DFT results

A7 phosphorus [R-3m] was studied in PBEsol + Boltzmann transport with electron-phonon scattering (remark: without dispersion, so weakly bound layers or chains may lie too far apart), where its ρ_ph along the a axis at 295 K equals 24.0 micro-ohm cm, its electron-phonon resistivity at 295 K along [001] equals 32.7 micro-ohm cm, its phonon-limited electrical resistivity at 295 K from the direction-averaged conductivity equals 26.3 micro-ohm cm and its phonon-limited electron mean free path at 295 K, calculated as ρλ divided by the phonon-limited resistivity equals 7.96 nm.

Within r2SCAN with spin–orbit coupling + Boltzmann transport, YCu2Si2 [I4/mmm] (remark: the same calculation in r2SCAN missed its lab check) is found to have a ρ_ph along the a axis at 295 K of 10.0 micro-ohm cm, an electron-phonon resistivity at 295 K along [001] of 9.71 micro-ohm cm and an average electrical resistivity over crystal directions at 295 K, phonon scattering only of 9.91 micro-ohm cm.

Within RPBE + Boltzmann transport, hexagonal Laves phase ReBe2 (remark: the same calculation in r2SCAN missed its lab check) is found to have a ρ_ph along the a axis at 295 K of 19.2 micro-ohm cm, an electron-phonon resistivity at 295 K along [001] of 13.3 micro-ohm cm and an average electrical resistivity over crystal directions at 295 K, phonon scattering only of 16.7 micro-ohm cm.

CsCl-type YRh was studied in RPBE + Boltzmann transport with electron-phonon scattering (remark: the same calculation in r2SCAN missed its lab check; may not be converged), where its ρ_ph(295 K) equals 6.50 micro-ohm cm and its phonon-limited electron mean free path at 295 K, calculated as ρλ divided by the phonon-limited resistivity equals 23.6 nm.

Within r2SCAN + Boltzmann transport with electron-phonon scattering, Ag2ScAl [Fm-3m] (remark: this method missed its lab check) is found to have a ρ_ph(295 K) of 17.3 micro-ohm cm and a phonon-limited electron mean free path at 295 K, calculated as ρλ divided by the phonon-limited resistivity of 8.18 nm.

MgCu2 [Fd-3m] was studied in r2SCAN + Boltzmann transport (remark: this method missed its lab check), where its ρ_ph(295 K) equals 4.48 micro-ohm cm, its ρ_ph(373 K) equals 5.81 micro-ohm cm and its ρ_ph(673 K) equals 11.0 micro-ohm cm.

D022 Al3Ta [I4/mmm] (D022 structure) was studied in r2SCAN + Boltzmann transport (remark: this method missed its lab check), where its ρ_ph along the a axis at 295 K equals 23.1 micro-ohm cm, its electron-phonon resistivity at 295 K along [001] equals 25.0 micro-ohm cm and its average electrical resistivity over crystal directions at 295 K, phonon scattering only equals 23.7 micro-ohm cm.

CsCl-type PdCu was studied in r2SCAN + Boltzmann transport (remark: this method missed its lab check), where its ρ_ph(295 K) equals 3.76 micro-ohm cm, its ρ_ph(373 K) equals 4.57 micro-ohm cm and its ρ_ph(673 K) equals 7.23 micro-ohm cm.

rocksalt scandium arsenide [Fm-3m] was studied in PBEsol + Boltzmann transport with electron-phonon scattering (remark: the same calculation in r2SCAN missed its lab check), where its ρ_ph(295 K) equals 14.0 micro-ohm cm and its phonon-limited electron mean free path at 295 K, calculated as ρλ divided by the phonon-limited resistivity equals 26.4 nm.

B19 MoIr [Pmma] was studied in PBEsol + Boltzmann transport (remark: the same calculation in r2SCAN missed its lab check), where its ρ_ph along the a axis at 295 K equals 9.50 micro-ohm cm, its phonon-limited electrical resistivity along b at 295 K equals 9.83 micro-ohm cm, its electron-phonon resistivity at 295 K along [001] equals 10.3 micro-ohm cm and its average electrical resistivity over crystal directions at 295 K, phonon scattering only equals 9.85 micro-ohm cm.

Within RPBE + Boltzmann transport with electron-phonon scattering, CsCl-type CaPd [Pm-3m] (remark: the same calculation in r2SCAN missed its lab check) is found to have a ρ_ph(295 K) of 7.85 micro-ohm cm and a phonon-limited electron mean free path at 295 K, calculated as ρλ divided by the phonon-limited resistivity of 21.9 nm.

Heusler ScCu2In was studied in r2SCAN with spin–orbit coupling + Boltzmann transport (remark: the same calculation in r2SCAN missed its lab check), where its ρ_ph(295 K) equals 14.2 micro-ohm cm, its ρ_ph(373 K) equals 18.0 micro-ohm cm and its ρ_ph(673 K) equals 32.2 micro-ohm cm.

YGa2 [P6/mmm] was studied in r2SCAN + Boltzmann transport with electron-phonon scattering (remark: this method missed its lab check; the lattice has imaginary phonons at 295 K in one or more functionals; the phonons aren't converged), where its ρ_ph along the a axis at 295 K equals 22.8 micro-ohm cm, its electron-phonon resistivity at 295 K along [001] equals 48.6 micro-ohm cm, its phonon-limited electrical resistivity at 295 K from the direction-averaged conductivity equals 27.7 micro-ohm cm and its phonon-limited electron mean free path at 295 K, calculated as ρλ divided by the phonon-limited resistivity equals 5.51 nm.

MgAgAs-type YAuPb was studied in RPBE + Boltzmann transport with electron-phonon scattering (remark: the same calculation in r2SCAN missed its lab check; it has a gap, or nearly one, in some functional, so may be no metal; may not be converged), where its ρ_ph(295 K) equals 163 micro-ohm cm and its phonon-limited electron mean free path at 295 K, calculated as ρλ divided by the phonon-limited resistivity equals 20.7 nm.

rocksalt niobium monocarbide was studied in RPBE + Boltzmann transport with electron-phonon scattering (remark: the same calculation in r2SCAN missed its lab check), where its ρ_ph(295 K) equals 22.4 micro-ohm cm and its phonon-limited electron mean free path at 295 K, calculated as ρλ divided by the phonon-limited resistivity equals 3.23 nm.

Within PBEsol + Boltzmann transport with electron-phonon scattering, Na [P63/mmc] is found to have a ρ_ph along the a axis at 295 K of 3.40 micro-ohm cm, an electron-phonon resistivity at 295 K along [001] of 3.41 micro-ohm cm, a phonon-limited electrical resistivity at 295 K from the direction-averaged conductivity of 3.40 micro-ohm cm and a phonon-limited electron mean free path at 295 K, calculated as ρλ divided by the phonon-limited resistivity of 41.0 nm.

Within RPBE + Boltzmann transport, MgNi2Sn [Fm-3m] (remark: the same calculation in r2SCAN missed its lab check) is found to have a ρ_ph(295 K) of 9.72 micro-ohm cm, a ρ_ph(373 K) of 12.4 micro-ohm cm and a ρ_ph(673 K) of 22.5 micro-ohm cm.

Within RPBE + Boltzmann transport with electron-phonon scattering, strontium digallide [P6/mmm] (remark: the same calculation in r2SCAN missed its lab check) is found to have a ρ_ph along the a axis at 295 K of 28.3 micro-ohm cm, an electron-phonon resistivity at 295 K along [001] of 59.6 micro-ohm cm, a phonon-limited electrical resistivity at 295 K from the direction-averaged conductivity of 34.4 micro-ohm cm and a phonon-limited electron mean free path at 295 K, calculated as ρλ divided by the phonon-limited resistivity of 6.21 nm.

AlB2-type magnesium diboride was studied in r2SCAN + Boltzmann transport with electron-phonon scattering (remark: this method missed its lab check), where its ρ_ph along the a axis at 295 K equals 6.38 micro-ohm cm, its electron-phonon resistivity at 295 K along [001] equals 6.02 micro-ohm cm, its phonon-limited electrical resistivity at 295 K from the direction-averaged conductivity equals 6.26 micro-ohm cm and its phonon-limited electron mean free path at 295 K, calculated as ρλ divided by the phonon-limited resistivity equals 15.1 nm.

Within RPBE + Boltzmann transport, pentatitanium trisilicide [P63/mcm] (remark: the same calculation in r2SCAN missed its lab check) is found to have a ρ_ph along the a axis at 295 K of 65.2 micro-ohm cm, an electron-phonon resistivity at 295 K along [001] of 33.2 micro-ohm cm and an average electrical resistivity over crystal directions at 295 K, phonon scattering only of 49.3 micro-ohm cm.

Within RPBE + Boltzmann transport with electron-phonon scattering, B33 nitinol [Cmcm] (axes a < c < b) (remark: the same calculation in r2SCAN missed its lab check) is found to have a ρ_ph along the a axis at 295 K of 31.9 micro-ohm cm, a phonon-limited electrical resistivity along b at 295 K of 41.5 micro-ohm cm, an electron-phonon resistivity at 295 K along [001] of 37.9 micro-ohm cm, a phonon-limited electrical resistivity at 295 K from the direction-averaged conductivity of 36.7 micro-ohm cm and a phonon-limited electron mean free path at 295 K, calculated as ρλ divided by the phonon-limited resistivity of 5.48 nm.

Within r2SCAN + Boltzmann transport with electron-phonon scattering, PtIn2 [Fm-3m] (remark: this method missed its lab check) is found to have a ρ_ph(295 K) of 5.66 micro-ohm cm and a phonon-limited electron mean free path at 295 K, calculated as ρλ divided by the phonon-limited resistivity of 16.8 nm.

Within r2SCAN with spin–orbit coupling + Boltzmann transport, L21 Cu2HfAl (remark: the same calculation in r2SCAN missed its lab check) is found to have a ρ_ph(295 K) of 13.1 micro-ohm cm, a ρ_ph(373 K) of 16.8 micro-ohm cm and a ρ_ph(673 K) of 30.5 micro-ohm cm.

Within RPBE + Boltzmann transport with electron-phonon scattering, dicalcium nitride [R-3m] (remark: the same calculation in r2SCAN missed its lab check; without dispersion, so weakly bound layers or chains may lie too far apart) is found to have a ρ_ph along the a axis at 295 K of 9.20 micro-ohm cm, an electron-phonon resistivity at 295 K along [001] of 160 micro-ohm cm, a phonon-limited electrical resistivity at 295 K from the direction-averaged conductivity of 13.4 micro-ohm cm and a phonon-limited electron mean free path at 295 K, calculated as ρλ divided by the phonon-limited resistivity of 22.7 nm.

Within RPBE + Boltzmann transport, hcp zinc is found to have a ρ_ph along the a axis at 295 K of 7.31 micro-ohm cm, an electron-phonon resistivity at 295 K along [001] of 10.3 micro-ohm cm and an average electrical resistivity over crystal directions at 295 K, phonon scattering only of 8.10 micro-ohm cm.

hcp magnesium was studied in RPBE + Boltzmann transport, where its ρ_ph along the a axis at 295 K equals 4.30 micro-ohm cm, its electron-phonon resistivity at 295 K along [001] equals 3.60 micro-ohm cm and its average electrical resistivity over crystal directions at 295 K, phonon scattering only equals 4.04 micro-ohm cm.

ZrNi2Al5 [I4/mmm] was studied in r2SCAN with spin–orbit coupling + Boltzmann transport (remark: the same calculation in r2SCAN missed its lab check), where its ρ_ph along the a axis at 295 K equals 11.0 micro-ohm cm, its electron-phonon resistivity at 295 K along [001] equals 25.4 micro-ohm cm and its average electrical resistivity over crystal directions at 295 K, phonon scattering only equals 13.6 micro-ohm cm.

D019 MoRh3 [P63/mmc] was studied in r2SCAN + Boltzmann transport (remark: this method missed its lab check), where its ρ_ph along the a axis at 295 K equals 19.7 micro-ohm cm, its electron-phonon resistivity at 295 K along [001] equals 19.4 micro-ohm cm and its average electrical resistivity over crystal directions at 295 K, phonon scattering only equals 19.6 micro-ohm cm.

Within r2SCAN with spin–orbit coupling + Boltzmann transport, Ca2Pd3Ge [R-3m] (remark: the same calculation in r2SCAN missed its lab check) is found to have a ρ_ph along the a axis at 295 K of 18.0 micro-ohm cm, an electron-phonon resistivity at 295 K along [001] of 8.94 micro-ohm cm and an average electrical resistivity over crystal directions at 295 K, phonon scattering only of 13.5 micro-ohm cm.

Within PBEsol + Boltzmann transport, WRh3 [P63/mmc] (remark: the same calculation in r2SCAN missed its lab check) is found to have a ρ_ph along the a axis at 295 K of 20.1 micro-ohm cm, an electron-phonon resistivity at 295 K along [001] of 16.7 micro-ohm cm and an average electrical resistivity over crystal directions at 295 K, phonon scattering only of 18.9 micro-ohm cm.

Within RPBE + Boltzmann transport with electron-phonon scattering, indium bismuthide [P4/nmm] (remark: the same calculation in r2SCAN missed its lab check; without dispersion, so weakly bound layers or chains may lie too far apart) is found to have a ρ_ph along the a axis at 295 K of 34.4 micro-ohm cm, an electron-phonon resistivity at 295 K along [001] of 62.5 micro-ohm cm, a phonon-limited electrical resistivity at 295 K from the direction-averaged conductivity of 40.4 micro-ohm cm and a phonon-limited electron mean free path at 295 K, calculated as ρλ divided by the phonon-limited resistivity of 7.21 nm.

beta-MgPd3 [Pm-3m] was studied in PBEsol + Boltzmann transport (remark: the same calculation in r2SCAN missed its lab check), where its ρ_ph(295 K) equals 9.00 micro-ohm cm, its ρ_ph(373 K) equals 11.5 micro-ohm cm and its ρ_ph(673 K) equals 20.4 micro-ohm cm.